First-principles data

Calculations on Sc6RhPd5 (Cmmm) with r2SCAN meta-GGA yield an average QTAIM atomic volume of Sc of 10.8 Å³, an average QTAIM atomic volume of Rh of 25.1 Å³ and an average QTAIM atomic volume of Pd of 24.4 Å³.
With r2SCAN meta-GGA, we obtain for Mg4Pd7Si6 (Im-3m) an average QTAIM atomic volume of Mg of 5.7 Å³, an average QTAIM atomic volume of Pd of 19.8 Å³ and an average QTAIM atomic volume of Si of 16.6 Å³.
With r2SCAN meta-GGA, we obtain for CsK2CdH5 (I4/mcm) an average QTAIM atomic volume of Cs of 38.0 Å³, an average QTAIM atomic volume of K of 23.2 Å³, an average QTAIM atomic volume of Cd of 25.0 Å³ and an average QTAIM atomic volume of H of 15.2 Å³.
Calculations on Al2PuCl8 (C2/c) with r2SCAN+rVV10 yield an average QTAIM atomic volume of Al of 4.5 Å³, an average QTAIM atomic volume of Pu of 23.9 Å³ and an average QTAIM atomic volume of Cl of 33.2 Å³.
With r2SCAN meta-GGA, we obtain for Ni2Pt6Ga (C2/m) an average QTAIM atomic volume of Ni of 10.1 Å³, an average QTAIM atomic volume of Pt of 16.4 Å³ and an average QTAIM atomic volume of Ga of 10.1 Å³.
With r2SCAN+U+rVV10, we obtain for GaTiI4 (C2/m) an average QTAIM atomic volume of Ga of 21.9 Å³, an average QTAIM atomic volume of Ti of 12.1 Å³ and an average QTAIM atomic volume of I of 45.0 Å³.
Calculations on Nb4W3Rh (Pmmm) with r2SCAN meta-GGA yield an average QTAIM atomic volume of Nb of 14.1 Å³, an average QTAIM atomic volume of W of 19.2 Å³ and an average QTAIM atomic volume of Rh of 19.1 Å³.
With r2SCAN meta-GGA, we obtain for Heusler DyPd2Sn an average QTAIM atomic volume of Dy of 15.1 Å³, an average QTAIM atomic volume of Pd of 20.2 Å³ and an average QTAIM atomic volume of Sn of 20.9 Å³.
Calculations on ordered Hf0.5Zr0.5Pd3 (P63/mmc) with r2SCAN meta-GGA yield an average QTAIM atomic volume of Hf of 12.6 Å³, an average QTAIM atomic volume of Zr of 12.4 Å³ and an average QTAIM atomic volume of Pd of 17.0 Å³.
With r2SCAN+rVV10, we obtain for Bi4Sb3Te (Pm) an average QTAIM atomic volume of Bi of 30.8 Å³, an average QTAIM atomic volume of Sb of 33.6 Å³ and an average QTAIM atomic volume of Te of 36.4 Å³.
Calculations on Pd8ZnSb2 (Immm) with r2SCAN meta-GGA yield an average QTAIM atomic volume of Pd of 16.7 Å³, an average QTAIM atomic volume of Zn of 11.6 Å³ and an average QTAIM atomic volume of Sb of 16.8 Å³.
Calculations on CaAg3Au (I4mm) with r2SCAN meta-GGA yield an average QTAIM atomic volume of Ca of 14.6 Å³, an average QTAIM atomic volume of Ag of 21.8 Å³ and an average QTAIM atomic volume of Au of 27.3 Å³.